ordered Si0.25Sn0.75Se2 in Cmmm, at 1 GPa | DFT-PBEsol (remark: doubtful) | DOS within ~0.4 eV of E_F 0.445 states/eV per atom
Al2NAs in P3m1, at 2 GPa | optB88-vdW | DOS within ~0.4 eV of E_F 0.235 states/eV per atom
MoNbTi2O8 in C2/m, at 8 GPa | r2SCAN+rVV10 | DOS within ~0.4 eV of E_F 0.214 states/eV per atom | spin polarization near E_F 45.60 % | max. atomic spin moment m_s 2.067 μB
Ga4Al4N7As in Pm, at 4.5 GPa | DFT-PBE | DOS within ~0.4 eV of E_F 0.054 states/eV per atom
MnFeNi6 in P4/mmm, -2.25% biaxial strain in the (110) plane | DFT-r2SCAN | DOS within ~0.4 eV of E_F 0.533 states/eV per atom | spin polarization near E_F -47.33 % | max. atomic spin moment m_s 3.584 μB
BiVAs2Br2 in Pmm2 | r2SCAN+rVV10 | DOS within ~0.4 eV of E_F 0.279 states/eV per atom | max. atomic spin moment m_s 2.413 μB
TaNSe in P2_1/c, +0.8% uniaxial strain along [010] | DFT-PBEsol | DOS within ~0.4 eV of E_F 0.139 states/eV per atom | energy relative to the unstrained structure 0.531 meV per atom | uniaxial normal stress (compression negative) 1.560 GPa
ordered Ta0.5Nb0.5N in P-6, -0.8% biaxial strain in the (0001) plane | DFT-PBEsol | DOS within ~0.4 eV of E_F 0.126 states/eV per atom | energy relative to the unstrained structure 3.187 meV per atom | mean in-plane stress (negative in compression) -5.357 GPa
ordered Sn0.25Ge0.75 in Cm, +1.5% shear strain between [001] and [100] | PBE+SOC | DOS within ~0.4 eV of E_F 0.100 states/eV per atom
Y-123 (YBa2Cu3O7), +3% uniaxial strain along [100] | DFT-r2SCAN | DOS within ~0.4 eV of E_F 0.297 states/eV per atom | uniaxial normal stress (compression negative) 4.321 GPa
ordered Si3.5Ge1.5C2 in R3m, at 3 GPa | PBE+D2 | DOS within ~0.4 eV of E_F 0.237 states/eV per atom
TiV2NbSi8 in Pmm2, -2% biaxial strain in the (001) plane | DFT-PBEsol | DOS within ~0.4 eV of E_F 0.493 states/eV per atom